[DFT (LDA)] copper(I) tetrathiophosphate (space group #31), under biaxial strain of -1.5% in the (010) plane, other dimensions fixed: strain energy = 5.790 meV atom⁻¹, mean biaxial stress (tension positive) = -3.898 GPa
[DFT (r2SCAN)] V2MoO8 (space group Cmm2), -1% uniaxial strain along [100]: strain energy = 0.840 meV atom⁻¹, uniaxial stress (+ tensile, − compressive) = -2.021 GPa
[PBEsol+D3] NaCl-type cadmium(II) sulfide, ε_[111] = -0.5%, uniaxial: strain energy = 0.150 meV atom⁻¹, uniaxial stress (+ tensile, − compressive) = -0.479 GPa
[DFT (r2SCAN)] potassium tantalum oxide (space group #221), (110) in-plane biaxial strain of -1.5%: strain energy = 8.225 meV atom⁻¹, mean biaxial stress (tension positive) = -6.757 GPa
[DFT-PBEsol] SrCaO4 (space group C2), +1.5% biaxial strain in the (001) plane: strain energy = 2.385 meV atom⁻¹, mean biaxial stress (tension positive) = 2.064 GPa
[N12] RbCaH2F (space group P4/mmm), +1.6% uniaxial strain along [100]: strain energy = 0.449 meV atom⁻¹, uniaxial stress (+ tensile, − compressive) = 0.773 GPa
[r2SCAN+D3(BJ)] Cu2Bi2O2SSe (space group P4mm), -2.4% uniaxial strain along [001]: strain energy = 2.234 meV atom⁻¹, uniaxial stress (+ tensile, − compressive) = -1.795 GPa
[DFT-PBEsol] As5BGa4 (space group #119), ε_[100] = -2%, uniaxial: strain energy = 3.431 meV atom⁻¹, uniaxial stress (+ tensile, − compressive) = -2.699 GPa
[rVV10] AlBiBrS4Sb (space group #8), (001) in-plane biaxial strain of -2.4%: strain energy = 7.498 meV atom⁻¹, mean biaxial stress (tension positive) = -2.079 GPa
[DFT (r2SCAN)] eta-AuSn4 (space group #68), (010) in-plane biaxial strain of -1.6% (remark: doubtful): strain energy = 4.164 meV atom⁻¹
[PET-OMAD-S (machine-learned potential)] titanium mononitride, +3.6% [001]/[110] shear strain: strain energy = 4.906 meV atom⁻¹, stress in shear = 4.610 GPa
[Stillinger-Weber (force field)] Cd3HgS2Se2 (space group #160), +2.25% [0001]/[11-20] shear strain: strain energy = 1.210 meV atom⁻¹, stress in shear = 0.652 GPa
[rigid-ion Morse (force field)] Li2O (space group Fm-3m), -3% biaxial strain in the (110) plane: strain energy = 10.72 meV atom⁻¹, mean biaxial stress (tension positive) = -7.141 GPa
[DFT (r2SCAN)] c-boron nitride, ε_[001] = +1.2%, uniaxial: strain energy = 2.008 meV atom⁻¹, uniaxial stress (+ tensile, − compressive) = 9.146 GPa
[DFT (LDA)] AgHS (space group #39), (100) in-plane biaxial strain of +1.5% (remark: doubtful: it relaxed to a cell whose proportions differ from the given one's by over 8%): strain energy = 0.395 meV atom⁻¹, mean biaxial stress (tension positive) = 0.233 GPa
[r2SCAN+D4] Al3Ga2PSb4 (space group #160), +4.5% [0001]/[11-20] shear strain: strain energy = 5.455 meV atom⁻¹, stress in shear = 1.438 GPa
[SevenNet-l3i5 (machine-learned potential)] BeTe4Zn3 (space group #115), (100) in-plane biaxial strain of +1.2%: strain energy = 2.217 meV atom⁻¹, mean biaxial stress (tension positive) = 1.050 GPa
[DFT (r2SCAN)] Cs4CuO2RbTe (space group #123), +1.12% [110]/[001] shear strain: strain energy = 0.080 meV atom⁻¹, stress in shear = 0.062 GPa
[EAM (force field)] Cu4Ti3 (space group #139), (001) in-plane biaxial strain of -2% (remark: doubtful: it relaxed to a cell whose proportions differ from the given one's by over 8%): strain energy = 2.408 meV atom⁻¹, mean biaxial stress (tension positive) = -1.259 GPa
[GFN1-xTB (tight binding)] 2H-carborundum, +1.5% [1-100]/[11-20] shear strain: strain energy = 1.091 meV atom⁻¹, stress in shear = 2.059 GPa
[r2SCAN+rVV10] Mo3S6Te2W (space group #156), (0001) in-plane biaxial strain of -1.2%: strain energy = 4.612 meV atom⁻¹, mean biaxial stress (tension positive) = -3.170 GPa
[DFT-PBEsol] Cd3Hg2MgTe6 (space group #156), ε_[1-100] = +2.4%, uniaxial: strain energy = 2.337 meV atom⁻¹, uniaxial stress (+ tensile, − compressive) = 0.926 GPa
[PET-MAD-S 1.6+D3(BJ) (machine-learned potential)] LaO8ScTa2 (space group #5), under biaxial strain of -3% in the (100) plane, other dimensions fixed: strain energy = 27.76 meV atom⁻¹, mean biaxial stress (tension positive) = -12.96 GPa
[DFT (r2SCAN)] Mg4Se5Zn (space group #160), ε_[1-100] = -1.5%, uniaxial: strain energy = 0.970 meV atom⁻¹, uniaxial stress (+ tensile, − compressive) = -0.799 GPa